Computed values

VSn2Se6, freestanding sheet, both in-plane lattice constants changed by +0.75% | r2SCAN | theoretical energy band gap: 0.00 eV
Ti2NaCP [P4mm, tetragonal] | PBEsol | a-axis length: 4.011 Å | lattice parameter c: 5.816 Å | calculated density: 2.870 g cm⁻³ | mean nearest-neighbour distance: 2.232 Å
Co3Ru3TiTa [P4mm, tetragonal] | PBEsol | volume per atom: 12.7 Å3/atom
Ta2SrBa3O9 [P-3m1, trigonal], +2% biaxial strain parallel to (11-20) | AM05 | me*: 0.64 m₀
LaScO3 [P3m1], at 2 GPa | PBE | me*: 1.06 m₀
TaAsCl, freestanding sheet, uniaxial strain of +1.6% parallel to the shortest primitive vector | PBEsol (remark: doubtful: the cells may differ in a second way, such as a distortion that only some of them made, so their differences needn't come from the stated change; without LO-TO splitting) | ω_max(Γ): 314 cm^-1
MgSr2Ge2O7 [P-42_1m, tetragonal], ε = +1% along [001], all other strain components zero | r2SCAN | theoretical lowest direct band-gap energy E_dir: 4.389 eV
RhPbSrO4 [I4mm, tetragonal] | MACE-MPA-0 (machine-learned potential) | lowest optical-branch frequency at the BZ center (negative for an imaginary mode): -58.07 cm^-1
Zn2GeSiN4 [P2_1, monoclinic], +0.5% biaxial strain parallel to (001) | LDA | theoretical energy band gap: 2.83 eV
SnPbZrNbO6 [Imm2], +3% uniaxial strain along [100] | SCAN | density of states N(E) averaged over approximately EF ± 0.2 eV: 0.247 states/eV per atom
VCsAs2Te7 [C2, monoclinic] | PBE | net spin moment: 0.17 Bohr magnetons per atom
Sn3Si3N8 [P-6, hexagonal] | HSE06 | theoretical energy band gap: 2.80 eV
Al4In2NP5 [Cm, monoclinic], uniaxial strain ∥ [100]: +1.5% | r2SCAN | E_strain: 1.800 meV per atom | uniaxial stress σ (positive in tension): 1.963 GPa
3R-MoSSe [R3m, rhombohedral], -3% biaxial strain parallel to (0001) | GFN1-xTB (tight binding) (remark: doubtful: it relaxed to a cell whose proportions differ from the given one's by over 8%) | volume per atom: 17.7 Å3/atom
Nb2MnMg2O8 [C2/c, monoclinic] | r2SCAN | maximum spin magnetic moment on a single atom: 4.510 μB
Al3GaIn2N6 [Cm, monoclinic], +0.75% biaxial strain parallel to (001) | PBE | me*: 0.18 m₀